Computed values

Formula, Symmetry, Method, Result
Au2 C1 Ir1 La8, #2, DFT (r2SCAN), free-carrier plasma frequency 1.84 eV; r.m.s. Fermi speed 2.13 ×10⁵ m/s; resistivity–mean free path product (ρλ) 33.2 ×10⁻¹⁶ Ω m²; lowest plasma frequency ωp 1.75 eV; largest principal value of ωp 1.93 eV; ρ × λ (best axis) 30.9 ×10⁻¹⁶ Ω m²
Ag2 Pt3, #139, DFT (r2SCAN), free-carrier plasma frequency 5.49 eV; r.m.s. Fermi speed 4.25 ×10⁵ m/s; resistivity–mean free path product (ρλ) 8.39 ×10⁻¹⁶ Ω m²; lowest plasma frequency ωp 3.26 eV; largest principal value of ωp 6.32 eV; ρ × λ (best axis) 6.66 ×10⁻¹⁶ Ω m²
Zr5Al, Cm, DFT (r2SCAN), free-carrier plasma frequency 2.54 eV; r.m.s. Fermi speed 2.58 ×10⁵ m/s; resistivity–mean free path product (ρλ) 21.4 ×10⁻¹⁶ Ω m²; lowest plasma frequency ωp 1.72 eV; largest principal value of ωp 3.47 eV; ρ × λ (best axis) 12.2 ×10⁻¹⁶ Ω m²
Mg1 O6 Sr2 Ta1, #225, DFT (r2SCAN), free-carrier plasma frequency 2.04 eV; r.m.s. Fermi speed 2.59 ×10⁵ m/s; resistivity–mean free path product (ρλ) 31.8 ×10⁻¹⁶ Ω m²; current spin polarization -100 %
Cu1 Ga1 Mg1, #74, DFT (r2SCAN), free-carrier plasma frequency 6.18 eV; r.m.s. Fermi speed 9.50 ×10⁵ m/s; resistivity–mean free path product (ρλ) 13.1 ×10⁻¹⁶ Ω m²; lowest plasma frequency ωp 5.68 eV; largest principal value of ωp 6.70 eV; ρ × λ (best axis) 11.0 ×10⁻¹⁶ Ω m²
FeB-type YCu, Pnma, DFT (r2SCAN), free-carrier plasma frequency 3.02 eV; r.m.s. Fermi speed 3.44 ×10⁵ m/s; resistivity–mean free path product (ρλ) 20.4 ×10⁻¹⁶ Ω m²; lowest plasma frequency ωp 2.88 eV; largest principal value of ωp 3.25 eV; ρ × λ (best axis) 17.5 ×10⁻¹⁶ Ω m²
Ge3 Pd4 Pt1 Sr2, #115, DFT (r2SCAN), free-carrier plasma frequency 4.68 eV; r.m.s. Fermi speed 5.40 ×10⁵ m/s; resistivity–mean free path product (ρλ) 12.5 ×10⁻¹⁶ Ω m²; lowest plasma frequency ωp 3.27 eV; largest principal value of ωp 5.24 eV; ρ × λ (best axis) 10.3 ×10⁻¹⁶ Ω m²
Ca3Rh2P3, Cmcm, DFT (r2SCAN), free-carrier plasma frequency 2.15 eV; r.m.s. Fermi speed 3.05 ×10⁵ m/s; resistivity–mean free path product (ρλ) 35.6 ×10⁻¹⁶ Ω m²; lowest plasma frequency ωp 1.25 eV; largest principal value of ωp 2.88 eV; ρ × λ (best axis) 22.4 ×10⁻¹⁶ Ω m²
Sn2SbTe, R-3m, r²SCAN+rVV10, free-carrier plasma frequency 6.71 eV; r.m.s. Fermi speed 9.17 ×10⁵ m/s; resistivity–mean free path product (ρλ) 10.9 ×10⁻¹⁶ Ω m²; lowest plasma frequency ωp 6.31 eV; largest principal value of ωp 6.90 eV; ρ × λ (best axis) 10.4 ×10⁻¹⁶ Ω m²
Ag4 Au7 Ge1, #2, DFT (r2SCAN), free-carrier plasma frequency 6.04 eV; r.m.s. Fermi speed 9.40 ×10⁵ m/s; resistivity–mean free path product (ρλ) 13.5 ×10⁻¹⁶ Ω m²; lowest plasma frequency ωp 5.72 eV; largest principal value of ωp 6.51 eV; ρ × λ (best axis) 11.9 ×10⁻¹⁶ Ω m²
PdSnTe3, P21/m, r²SCAN+rVV10, free-carrier plasma frequency 2.65 eV; r.m.s. Fermi speed 4.66 ×10⁵ m/s; resistivity–mean free path product (ρλ) 35.2 ×10⁻¹⁶ Ω m²; lowest plasma frequency ωp 2.56 eV; largest principal value of ωp 2.80 eV; ρ × λ (best axis) 32.3 ×10⁻¹⁶ Ω m²
Ti2Te, I4/mmm, DFT (r2SCAN), free-carrier plasma frequency 4.30 eV; r.m.s. Fermi speed 4.45 ×10⁵ m/s; resistivity–mean free path product (ρλ) 12.1 ×10⁻¹⁶ Ω m²; lowest plasma frequency ωp 4.02 eV; largest principal value of ωp 4.82 eV; ρ × λ (best axis) 10.3 ×10⁻¹⁶ Ω m²
Ag1 Zn1 Zr4, #123, DFT (r2SCAN), free-carrier plasma frequency 3.27 eV; r.m.s. Fermi speed 3.21 ×10⁵ m/s; resistivity–mean free path product (ρλ) 16.1 ×10⁻¹⁶ Ω m²; lowest plasma frequency ωp 2.79 eV; largest principal value of ωp 3.48 eV; ρ × λ (best axis) 14.3 ×10⁻¹⁶ Ω m²
Pd6Cu2Ag, Fmmm, DFT (r2SCAN), free-carrier plasma frequency 5.76 eV; r.m.s. Fermi speed 4.95 ×10⁵ m/s; resistivity–mean free path product (ρλ) 8.97 ×10⁻¹⁶ Ω m²; lowest plasma frequency ωp 5.33 eV; largest principal value of ωp 6.14 eV; ρ × λ (best axis) 7.79 ×10⁻¹⁶ Ω m²
Hf1 Li1 S4 Sn1, #74, DFT (r2SCAN), free-carrier plasma frequency 2.51 eV; r.m.s. Fermi speed 4.62 ×10⁵ m/s; resistivity–mean free path product (ρλ) 40.3 ×10⁻¹⁶ Ω m²; lowest plasma frequency ωp 1.79 eV; largest principal value of ωp 3.22 eV; ρ × λ (best axis) 28.1 ×10⁻¹⁶ Ω m²
Ag5F, Cmmm, DFT (r2SCAN), free-carrier plasma frequency 6.06 eV; r.m.s. Fermi speed 9.96 ×10⁵ m/s; resistivity–mean free path product (ρλ) 13.9 ×10⁻¹⁶ Ω m²; lowest plasma frequency ωp 4.98 eV; largest principal value of ωp 7.16 eV; ρ × λ (best axis) 9.49 ×10⁻¹⁶ Ω m²
P1 Sn1 Sr1, #129, r²SCAN+rVV10, free-carrier plasma frequency 4.15 eV; r.m.s. Fermi speed 8.17 ×10⁵ m/s; resistivity–mean free path product (ρλ) 26.4 ×10⁻¹⁶ Ω m²; lowest plasma frequency ωp 1.85 eV; largest principal value of ωp 4.91 eV; ρ × λ (best axis) 19.8 ×10⁻¹⁶ Ω m²
Pt1 Si2 Sn1 Sr1, #107, DFT (r2SCAN), free-carrier plasma frequency 4.84 eV; r.m.s. Fermi speed 7.47 ×10⁵ m/s; resistivity–mean free path product (ρλ) 16.7 ×10⁻¹⁶ Ω m²; lowest plasma frequency ωp 3.90 eV; largest principal value of ωp 5.24 eV; ρ × λ (best axis) 14.6 ×10⁻¹⁶ Ω m²
Cr1 Mo1 Rh6, #123, DFT (r2SCAN), free-carrier plasma frequency 5.72 eV; r.m.s. Fermi speed 4.55 ×10⁵ m/s; resistivity–mean free path product (ρλ) 7.49 ×10⁻¹⁶ Ω m²; lowest plasma frequency ωp 5.46 eV; largest principal value of ωp 5.84 eV; ρ × λ (best axis) 7.35 ×10⁻¹⁶ Ω m²
Ge1 La2 Pt4 Sb3, #115, DFT (r2SCAN), free-carrier plasma frequency 3.91 eV; r.m.s. Fermi speed 5.69 ×10⁵ m/s; resistivity–mean free path product (ρλ) 19.9 ×10⁻¹⁶ Ω m²; lowest plasma frequency ωp 2.85 eV; largest principal value of ωp 4.35 eV; ρ × λ (best axis) 16.6 ×10⁻¹⁶ Ω m²
Co1 Cu1 Pt4, #123, DFT (r2SCAN), free-carrier plasma frequency 6.15 eV; r.m.s. Fermi speed 5.27 ×10⁵ m/s; resistivity–mean free path product (ρλ) 7.41 ×10⁻¹⁶ Ω m²; lowest plasma frequency ωp 3.63 eV; largest principal value of ωp 7.09 eV; ρ × λ (best axis) 5.59 ×10⁻¹⁶ Ω m²
Pd6Zn5Sb, Cmmm, DFT (r2SCAN), free-carrier plasma frequency 5.18 eV; r.m.s. Fermi speed 6.40 ×10⁵ m/s; resistivity–mean free path product (ρλ) 13.5 ×10⁻¹⁶ Ω m²; lowest plasma frequency ωp 4.71 eV; largest principal value of ωp 5.96 eV; ρ × λ (best axis) 11.1 ×10⁻¹⁶ Ω m²
Ag6 Al5, #2, DFT (r2SCAN), free-carrier plasma frequency 5.98 eV; r.m.s. Fermi speed 9.26 ×10⁵ m/s; resistivity–mean free path product (ρλ) 13.7 ×10⁻¹⁶ Ω m²; lowest plasma frequency ωp 5.16 eV; largest principal value of ωp 7.10 eV; ρ × λ (best axis) 10.1 ×10⁻¹⁶ Ω m²
Au1 Ga1 La1 Ni3, #10, DFT (r2SCAN), free-carrier plasma frequency 4.04 eV; r.m.s. Fermi speed 4.15 ×10⁵ m/s; resistivity–mean free path product (ρλ) 13.3 ×10⁻¹⁶ Ω m²; lowest plasma frequency ωp 3.19 eV; largest principal value of ωp 4.41 eV; ρ × λ (best axis) 11.1 ×10⁻¹⁶ Ω m²
Ru1 Sc1 Ta2, #71, DFT (r2SCAN), free-carrier plasma frequency 4.71 eV; r.m.s. Fermi speed 4.60 ×10⁵ m/s; resistivity–mean free path product (ρλ) 10.9 ×10⁻¹⁶ Ω m²; lowest plasma frequency ωp 3.63 eV; largest principal value of ωp 5.49 eV; ρ × λ (best axis) 7.86 ×10⁻¹⁶ Ω m²
orthorhombic aluminum magnesium boride, -, DFT (r2SCAN), free-carrier plasma frequency 2.61 eV; r.m.s. Fermi speed 5.27 ×10⁵ m/s; resistivity–mean free path product (ρλ) 40.7 ×10⁻¹⁶ Ω m²; lowest plasma frequency ωp 2.01 eV; largest principal value of ωp 3.32 eV; ρ × λ (best axis) 25.7 ×10⁻¹⁶ Ω m²
B6 Co21 Mn2, #225, DFT (r2SCAN), free-carrier plasma frequency 2.37 eV; r.m.s. Fermi speed 1.55 ×10⁵ m/s; resistivity–mean free path product (ρλ) 17.1 ×10⁻¹⁶ Ω m²; current spin polarization 44 %
Cu1 Pt1 S4 Sn1, #74, DFT (r2SCAN), free-carrier plasma frequency 2.89 eV; r.m.s. Fermi speed 4.27 ×10⁵ m/s; resistivity–mean free path product (ρλ) 25.8 ×10⁻¹⁶ Ω m²; lowest plasma frequency ωp 2.54 eV; largest principal value of ωp 3.23 eV; ρ × λ (best axis) 19.2 ×10⁻¹⁶ Ω m²
Ga3 La6 Zn1, #11, DFT (r2SCAN), free-carrier plasma frequency 1.52 eV; r.m.s. Fermi speed 1.79 ×10⁵ m/s; resistivity–mean free path product (ρλ) 41.4 ×10⁻¹⁶ Ω m²; lowest plasma frequency ωp 1.43 eV; largest principal value of ωp 1.60 eV; ρ × λ (best axis) 38.2 ×10⁻¹⁶ Ω m²
Pd5AlSb, P4/mmm, DFT (r2SCAN), free-carrier plasma frequency 4.42 eV; r.m.s. Fermi speed 6.82 ×10⁵ m/s; resistivity–mean free path product (ρλ) 18.6 ×10⁻¹⁶ Ω m²; lowest plasma frequency ωp 4.26 eV; largest principal value of ωp 4.50 eV; ρ × λ (best axis) 17.5 ×10⁻¹⁶ Ω m²
Ir1 Lu1 O6 Ra2, #225, DFT (r2SCAN), free-carrier plasma frequency 1.54 eV; r.m.s. Fermi speed 2.03 ×10⁵ m/s; resistivity–mean free path product (ρλ) 46.7 ×10⁻¹⁶ Ω m²; current spin polarization -100 %
C1 N3 O2 Sc6, #12, DFT (r2SCAN), free-carrier plasma frequency 3.85 eV; r.m.s. Fermi speed 6.83 ×10⁵ m/s; resistivity–mean free path product (ρλ) 22.9 ×10⁻¹⁶ Ω m²; lowest plasma frequency ωp 3.73 eV; largest principal value of ωp 4.06 eV; ρ × λ (best axis) 20.5 ×10⁻¹⁶ Ω m²